Calculated properties

gas-phase ligand-exchange reaction Rh(hfac)(CO)₂ + AlH(CH₃)₂ → RhH(CO)₂ + Al(hfac)(CH₃)₂, hfac: hexafluoroacetylacetonate by PBE0-D3(BJ)//ωB97X-D3(BJ) (remark: not checked against measurements) => reaction enthalpy at 298 K -90.3 kJ/mol
Si diffusion along the coherent interface of Rh(111) with Ru(0001), 1:1 interface supercell, azimuthal rotation 0°, misfit strain of -0.6% and -0.6% taken up by Ru by RPBE (remark: the same calculation in r2SCAN missed its lab check; an idealized interface) => segregation energy from its most stable site in bulk Rh (negative if bound) 0.04 eV
hydroxylated α-Al2O3(0001), with 15.3 bridging OH per nm², reaction O-H* + Cu(hfac)2 → O-Cu(hfac)* + Hhfac (first ligand exchange), 1.37 nm² cell by rev-vdW-DF2//r²SCAN+rVV10 (remark: r2SCAN+rVV10 missed its lab check on barriers; crowded by its periodic images) => activation barrier (from the adsorbed state) 1.23 eV, transition-state energy (relative to the separated reactants) -0.39 eV, reverse barrier (from the adsorbed products) 0.14 eV
amorphous 2:3:1 indium-gallium-zinc oxide, O atom (bonded to 1 In and 2 Ga; 3.06 Å from the defect) at an O vacancy (charge +2; the missing O was bonded to 2 Ga and 1 Zn; nearest metals Ga at 2.0 Å, Zn at 2.1 Å, Zn at 2.7 Å, Ga at 3.2 Å and Ga at 3.2 Å) by LAK on r²SCAN geometries (remark: such values missed their lab check; a learned potential made the glass; includes a lasting rearrangement of the glass) => quadrupole coupling C_Q of ¹⁷O -3.93 MHz
hydrogen-doped rutile GeO₂ (P42/mnm), 1.04% O-site substitution, 7.5×10²⁰ cm⁻³, regularly spaced neutral dopants, constrained to the pristine r2SCAN cell, no SO coupling by LAK on r²SCAN geometries (remark: the same calculation in HSE06 missed its lab check; the Fermi level is uncertain) => Fermi level above the valence band edge 3.655 eV, rise of the absorption edge 0.936 eV
OH-terminated α-cristobalite SiO₂(101) with 4.9 OH nm⁻² as single silanols, reaction La-O-H* + InMe3 → La-O-InMe2* + CH4 (next cycle's ligand exchange; following O-H* + LaCp3 → O-La(C5H5)2* + CpH and then O-La(C5H5)2* + H2O → O-La(C5H5)(OH)* + CpH and then O-La(C5H5)(OH)* + H2O → O-La(OH)2* + CpH; the grafted La is bonded to two O and two OH of the surface), calculated in a cell of 1.63 square nanometers by HSE06-D3(BJ)//r²SCAN+rVV10 with a ωB97M-V cluster correction (remark: not checked against measurements; the reference surface relaxed to a lower form; the starting fragment isn't quite the equation's) => adsorption energy before reaction (negative if bound) -1.28 eV, reaction energy (from the separated reactants to the separated products) -1.82 eV, reaction energy (from the separated reactants to the adsorbed products, before desorption) -1.94 eV, desorption energy of the gaseous product 0.12 eV
wurtzite aluminium nitride (No. 186), substitutional zirconium impurity at the aluminum site next to a substitutional sulfur impurity at the nitrogen site, charge 0, spin 1, about C3v symmetry, nucleus: Al with 4 N at 1.89 to 1.92 Å, 4.38 Å from the atom with the most spin by PBEsol on HSE06 geometries (remark: the isotropic part lacks core polarization) => isotropic ²⁷Al hyperfine coupling a -1.65 MHz, axial ²⁷Al hyperfine coupling b (A∥ = a + 2b) -0.15 MHz
cubic ScAl (No. 221), vacancy-assisted calcium migration, starting from Ca_Al + V_Al, lowest-energy pair with Ca moved to the Sc site by optB86b-vdW on r²SCAN geometries (remark: the same calculation in r2SCAN missed its lab check; the whole cell distorts, so it may depend on the cell's size; an upper bound) => activation energy of diffusion at a fixed vacancy concentration 2.49 eV
an interstitial H2 molecule in amorphous Ga-Zn oxide (Ga:Zn = 2:1) by HSE06 (relaxed in HSE06) (remark: a learned potential made the glass; not checked against measurements) => standard deviation over sites beside voids of the lowest single-hop barrier (charge 0, H2 moves to another place) 0.38 eV
second transition state in the aqueous cleavage of the Sn-O bond of Sn(CH3)(OH)2-OSn(OH)2CH3 (a cluster model of a tin-oxo resist) by oxalic acid, 3 further explicit waters, etchant at 1 mol/L, a path on which the metal first binds the new group; at this point: Sn-O forms by B3LYP-D4/C-PCM (remark: the vibrations don't confirm a saddle) => magnitude of the imaginary frequency 21 cm-1
diffusion of the interstitial B along the Σ11 (113)[1-10] symmetric tilt grain boundary in fluorite CoSi2 by r2SCAN (remark: not checked against measurements; a path might leave an antisite behind) => migration barrier (along [33-2]) 1.74 eV
Si adatom on Mg(0001) by transition-state theory on RPBE with r²SCAN+rVV10's prefactor (remark: the same calculation in r2SCAN+rVV10 missed its lab check on barriers) => rate per path of hopping in the easiest direction (25 °C) 1.9e+10 s⁻¹, rate per path of hopping in the easiest direction (100 °C) 5.8e+10 s⁻¹, rate per path of hopping in the easiest direction (250 °C) 2.1e+11 s⁻¹
adsorbate-free Pd(111), In atom (in CH3In; bonded to C, and to 3 Pd of the surface) of reacted InMe3 (split into CH3In (on Pd) and 2 × CH3 (on Pd)), adsorption density 0.95 nm⁻² by r²SCAN ΔSCF on r²SCAN+rVV10 geometries (remark: not checked against measurements; other products may be lower) => core-level In 3d5/2 binding-energy shift (relative to In bonded to 3 C in gaseous InMe3, after adding the adsorbate-free surface's work function) -1.41 eV, initial-state part of the In 3d5/2 shift (relative to In bonded to 3 C in gaseous InMe3, after adding the adsorbate-free surface's work function) 1.63 eV, final-state (screening) part of the In 3d5/2 shift (relative to In bonded to 3 C in gaseous InMe3, after adding the adsorbate-free surface's work function) -3.04 eV
Si2N2O (Cmc21), Co on Si's site, net spin 5 μB at charge 0 and 4 μB at charge -1 by r2SCAN => mass-weighted displacement ΔQ between the charge states (0/-1) 1.16 amu^½ Å, largest displacement of an atom between the charge states (0/-1) 0.13 Å
La,W-codoped polar orthorhombic ZrO₂ (Pca2₁) with 12.5% La and 6.25% W on the cation sites, fully relaxed, one Zr₂₆La₄W₂O₆₄ SQS, uniform shift-across (SA) switching path through Pbcm, O passing through the cation planes by HSE06 on r²SCAN+rVV10 geometries => calculated band gap (at the transition state) 3.59 eV
wurtzite gallium mononitride, vacant gallium site, overall spin moment 0 μB when the defect charge is +1, 1 μB when it is 0, metastable arrangement when it is 0 by HISS (remark: the spin is unsure; may be a broken-symmetry spin state; the carrier's state changes on the way, so the curve is extrapolated; from an extrapolated curve; such barriers missed their lab check, and real ones can be far lower) => classical capture barrier from the configuration-coordinate curves (electron capture at charge +1) 1.58 eV
monoclinic ZrO2 (P21/c), Mg on Zr's site next to Ta on Zr's site, charge -1, atom: Mg with 7 O at 2.01 to 2.61 Å, part of the defect by r2SCAN => Bader charge of Mg (ground state) 1.71 e
AlH(CH₃)₂* → Al(CH₃)₂* + H* over Al-terminated RuAl(100) in the presence of 2.5 acetylacetonate (acac) per nm², 1.61 nm² cell, acac: acetylacetonate by RPBE//rev-vdW-DF2 (remark: the barrier may be too high, as the path starts above the reactants' lowest state; the layer rearranges into a higher form than its reference, and a lower one may exist) => activation barrier from the adsorbed reactant 1.54 eV, reverse activation barrier from the separately adsorbed products 1.06 eV, energy of the transition state relative to the gas-phase reactant 1.06 eV
TiF₄ + HBr → TiBrF₃ + HF (gas-phase protonolysis) by PBE0-D3(BJ)//ωB97X-D3(BJ) (remark: the same calculation in ωB97M-V missed its lab check on transition metals' reaction enthalpies) => reaction enthalpy at 298 K 25.3 kJ/mol
Ge(100)-(2×1), with one OH and one H on each dimer, and every OH on the same side of the row, band of the O-H stretch of weakly hydrogen-bonded OH bonded to Ge (one mode per cell) at the reacting site after the step O-H* + HfCl4 → O-HfCl3* + HCl, 1.3 nm² cell by r²SCAN+rVV10 (remark: the product may have lower forms) => harmonic wavenumber 3702 cm-1, harmonic wavenumber with D in place of H 2695 cm-1
*Al(CH₃)₂Cl → *Al(CH₃)Cl + *CH₃ on Al₃Sc(111) (Al/Sc-terminated, Sc precoverage 10.3 nm⁻²), 1.16 nm² of surface per periodic cell by rev-vdW-DF2 (remark: this method missed its lab check on clean surfaces' barriers; the surface itself rearranges; the program warned about an electronic state; an adsorbed state may be short-lived; it may split as it lands; the barrier may be too high, as the path starts above the reactants' lowest state) => activation barrier from the adsorbed reactant 0.70 eV
CH₃NH* → CH₂NH* + H* step on a η2-CuAl(001) slab with Al/Cu termination, Miller indices referred to axes b < c < a by harmonic transition-state theory on optB88-vdW//rev-vdW-DF2 (remark: the same calculation in rev-vdW-DF2 missed its lab check on barriers; the saddle is mainly another motion than the bond's breaking) => log10 of the forward rate constant in s⁻¹ (200 °C) 1.8, log10 of the forward rate constant in s⁻¹ (300 °C) 3.8, log10 of the forward rate constant in s⁻¹ (400 °C) 5.2, log10 of the backward rate constant in s⁻¹ (300 °C, per site at unit coverages) 5.0
amorphous Hf2Si2O5N2, reaction Si-O + H2 → Si-H + H-O of one molecule with one Si-O bond, at one 1.61 Å bond picked for a low transition state, with the attacked Si bonded to 3 O and 1 N, and the leaving O to 1 Si and 1 Hf at an angle of 97° to the bond by PBE0-D3(BJ) on r²SCAN+rVV10 geometries (remark: the same calculation in r2SCAN+rVV10 missed its lab check on reaction energies; a learned potential made the glass; other bonds change too; the search is unsure in glasses with a metal; the attacked bond doesn't fully break) => reaction energy (from the free gas and the empty glass, negative if favourable) 0.91 eV
amorphous-phase HfAl₂O₅, reaction Hf-O + H2 → Hf-H + H-O of one molecule with one Hf-O bond, one typical site: 2 Å bond, attacked Hf with 7 O neighbors, leaving O with 1 Al and 2 Hf neighbors, angles to the bond 103° and 121° by r²SCAN+rVV10 (remark: this method missed its lab check on reaction energies; a learned potential made the glass; the search is unsure in glasses with a metal; the attacked bond doesn't fully break) => free energy of reaction (each gas at 1 bar, 25 °C) 2.18 eV, free energy of reaction (each gas at 1 bar, 400 °C) 2.68 eV, free energy of reaction (each gas at 1 bar, 900 °C) 3.34 eV
aqueous [Ti(H2PO4)(H2O)5]²⁺, octahedral, doublet, ligand bound by 1 phosphoryl O, protonated at phosphoryl O ×2; ligand, in any protonation state: phosphate by B3LYP-D4/C-PCM with no outer waters => O-H bond length of the most positive H 0.972 Å, zero-point energy 427.1 kJ/mol, coordination number of Ti 6
monoclinic HfO₂(-111) fluorinated to 18.3 F atoms/nm², surface Hf atom (bonded to 4 F and 4 O; 2.2 Å below the adsorbate-free surface's top heavy atom) beside intact adsorbed PH3, adsorption density 0.76 nm⁻² by r²SCAN on r²SCAN+rVV10 geometries (remark: the surface is metastable, as it has a lower form; a bond of the surface opens) => Bader charge of Hf (ground state) 2.73 e, Bader charge of Hf (with the core hole, counting its charge) 2.92 e
amorphous In-Ga-O with In:Ga = 2:1, In atom (bonded to 6 O; 3.30 Å from the defect) at an O vacancy (charge +2; the missing O was bonded to 3 Ga; nearest metals Ga at 2.2 Å, Ga at 2.5 Å, Ga at 2.6 Å, Ga at 2.8 Å and Ga at 3.1 Å) by r2SCAN (remark: not checked against measurements; a learned potential made the glass; the structure isn't a minimum in HSE06; without the cell's charged background, about 0.2 eV higher per unit of positive charge; with the core hole its sign may differ) => initial-state In 1s binding-energy shift (relative to its element's mean in the defect-free film) 0.08 eV, initial-state In 1s binding-energy shift (relative to the same atom without the defect) -0.18 eV
amorphous-phase La₂Hf₂O₇, reaction La-O + NH3 → La-NH2 + H-O of one molecule with one La-O bond, transition state, typical 2.55 Å bond, attacked La [8 O], leaving O [1 Hf, 3 La, 101°, 111° and 115° to the bond] by r²SCAN+rVV10 (remark: a learned potential made the glass; other bonds change too; the attacked bond doesn't fully break; a higher saddle may lie on the way) => Bader charge of the attacked La 2.16 e, Bader charge of the leaving O -1.34 e, Bader charge of the molecule's N -1.50 e, Bader charge of the transferred H 0.51 e
monoclinic indium gallium zinc oxide (No. 10), vacant gallium site next to antisite zinc on the gallium sublattice, cation-ordered structure, total magnetic moment 1 μB for q = -1 and 0 μB for q = -2 by r2SCAN (remark: one charge is never the lowest (negative U); the spin is unsure; the pair isn't bound at some charges; one vibration describes it poorly; such barriers missed their lab check, and real ones can be far lower) => classical capture barrier from the configuration-coordinate curves (electron capture at charge -1) 0.14 eV
gaseous Ga(NH2)(NHtBu)2, name: amidobis(tert-butylamido)gallium by ωB97M-V//ωB97X-D3(BJ) => change in the cation's energy on relaxing from the neutral's geometry -0.46 eV
antipolar orthorhombic (Pbca) HfO2 with Be on 3.12% of the cation sites and compensating vacancies on 1.56% of the O sites, clamped to the polar phase's (001) plane at -2% biaxial strain, in its own lowest orientation, one quasi-random Hf31BeO63 cell by r²SCAN+rVV10 (remark: not checked against measurements) => energy relative to the polar Pca21 film -37.4 meV per formula unit
*MoO₂I₂ → *MoO₂I + *I on Mo₅Si₃(110) (Si-terminated) by r²SCAN+rVV10//rev-vdW-DF2 (remark: this method puts whole depositions too far uphill) => reaction energy (each species adsorbed separately) -0.82 eV